DFT results

| Compound | Space group | System | Method | Result |
|---|---|---|---|---|
| InSnBi | - | film with its surfaces parallel to the (100) planes, thickness ≈ 9 Å, Hg substituted for the outermost In | PBEsol | work function Φ 4.10 eV |
| BaSr3La4N4Se4 | P1 | - | PET-OMat-S (machine-learned potential) | vt (polycrystal) 2.097 km/s; Debye characteristic temperature from elastic data 228.0 K |